First-principles data

Calculations on a freestanding 0.69-nm-thick (100)-oriented thin film of As1 Nb1 (I41md) (slab of 4 atomic layers, ordered O adlayer (2.4 atoms/nm²) on the top surface) with PBEsol on rescaled r²SCAN geometries (remark: not checked against measurements) yield an E_ads per O atom (vs. ½ O2, negative = exothermic, ZPE excluded) of -5.33 eV.
With BEEF-vdW on rev-vdW-DF2 geometries, we obtain for an ordered monolayer of the phosphonic acid C8H19O3P (R-PO(OH)2 → RPO3H* + ½ H2, R = octyl) on pristine Pt(111) (5 molecules/nm², 1 per cell) (remark: not checked against measurements; includes a rearrangement of the surface) a grafting energy per molecule from the vapour onto the ungrafted surface (favourable when negative) of -0.64 eV.
With LAK on r²SCAN geometries, we obtain for a Ga atom (bonded to 4 O; 3.02 Å from the defect) at interstitial H (charge +1; as a hydroxyl; nearest metals Ga at 2.3 Å, Zn at 2.4 Å, Zn at 2.4 Å, Ga at 2.7 Å and Ga at 3.0 Å) in non-crystalline In–Ga–Zn oxide with [In]:[Ga]:[Zn] = 1:4:1 (remark: such values missed their lab check; a learned potential made the glass) a ⁷¹Ga QCC (C_Q) of -19.3 MHz.
With RPBE on rescaled r²SCAN geometries, we obtain for F trapped at a vacancy of V in V2N (P-31m) (F next to 3 V and 1 N, including the vacancy's formation, F taken from F2 gas, removed V referred to the pure element) (remark: not checked against measurements) a solution energy E_sol excluding zero-point energy of 0.59 eV and an energy of solution corrected for zero-point vibrations using r2SCAN frequencies of 0.62 eV.
With harmonic transition-state theory on r²SCAN+rVV10//rev-vdW-DF2, we obtain for the reaction Ni(dmap)2* → Ni(CH3N(CH3)CH2C(CH3)O)(dmap)* + H* on Al-terminated Ni2Al3(10-11) (dmap: 1-dimethylamino-2-propoxide) (remark: the same calculation in rev-vdW-DF2 missed its lab check on barriers) a 200 °C forward rate constant, log10(k/s⁻¹) of 0.6, a 300 °C forward rate constant, log10(k/s⁻¹) of 2.9, a 400 °C forward rate constant, log10(k/s⁻¹) of 4.6 and a log10 of the probability of reaction per surface impingement from the gas at 300 °C of 0.0.
Calculations on AbA BcB-stacked Janus bilayer MoSSe (S-Mo-Se/Se-Mo-S) (1 GPa pressure applied perpendicular to the layers, first letter is the lowest site, anion sites in capitals) with r²SCAN+rVV10 (remark: not checked against measurements) yield a calculated VBM–CBM gap of 1.39 eV.
Calculations on the gas-phase ligand exchange Ti(CH3)Cl3 + AlH(CH3)2 → TiHCl3 + Al(CH3)3 with r²SCAN-D4//ωB97X-D3(BJ) (remark: not checked against measurements) yield a Δ_rH(298 K) of 21.3 kJ/mol.
With HSE06 on r²SCAN geometries, we obtain for a Ga atom (bonded to 5 O at 1.82 to 2.13 Å) in non-crystalline In-Ga oxide of metal composition In:Ga = 1:5 (quenched structure 5, no defects) (remark: such values missed their lab check; a learned potential made the glass) a ⁷¹Ga QCC (C_Q) of -21.1 MHz.
Calculations on the ligand transfer F* + Si(CH3)3(NMe2) → NMe2* + SiF(CH3)3, which hands NMe2 to a top Hf atom (originally bonded to 6 F) on HfF4(100) (1.52 nm^2 surface supercell) with r²SCAN+rVV10 yield an interatomic N-Hf distance in the activated complex (bond made by the reaction) of 2.12 Å, an interatomic Si-F distance in the activated complex (bond made by the reaction) of 1.88 Å, a silicon-nitrogen distance in the transition-state geometry, for the bond that breaks of 2.41 Å, a fluorine-hafnium distance in the transition-state geometry, for the bond that breaks of 2.09 Å and a lower-bound estimate of the imaginary harmonic frequency at the transition state of 158 cm^-1.
Calculations on an O atom (bonded to 4 Zn; 2.73 Å from the defect) at interstitial H (charge +1; as a hydroxyl; nearest metals Zn at 2.3 Å, Zn at 2.3 Å, Zn at 2.4 Å, Zn at 2.6 Å and Zn at 2.9 Å) in amorphous Ga-Zn oxide (Ga:Zn = 1:5) with r²SCAN (remark: such values missed their lab check; a learned potential made the glass; the sign means little, as η is near 1) yield a ¹⁷O QCC (C_Q) of 2.21 MHz and a quadrupolar asymmetry of 0.98.
With r²SCAN on HSE06 geometries, we obtain for the complex formed by Zn replacing Al and Hf replacing Al (ZnAl–HfAl) in wurtzite AlN (P63mc) (charge -1, spin 1/2, about Cs symmetry, nucleus: N with 4 Al at 1.87 to 1.90 Å, 3.66 Å from the atom with the most spin, mean of 2 alike) (remark: in a test radical the isotropic part was over 25% off the all-electron value) an isotropic part of the nitrogen-14 hyperfine tensor of 15.7 MHz and a dipolar hyperfine coupling T of ¹⁴N (A∥ = A_iso + 2T) of 1.09 MHz.
Calculations on an O atom (bonded to 3 Ga; 2.70 Å from the defect) (the higher in shift of 2 such) at interstitial H (charge -1; as H on metal; nearest metals Ga at 1.6 Å, Ga at 2.0 Å, Ga at 2.7 Å, Ga at 2.9 Å and Ga at 2.9 Å) in Ga2O3 in the amorphous state with r²SCAN (remark: not checked against measurements; a learned potential made the glass; usually not the lowest form at this charge; without the cell's charged background, about 0.2 eV higher per unit of positive charge; with the core hole its sign may differ) yield an initial-state ΔBE(O 1s) vs. the O mean in the defect-free film of -0.06 eV and a ΔE_B(O 1s, initial state) with respect to the same site in the defect-free cell of -0.19 eV.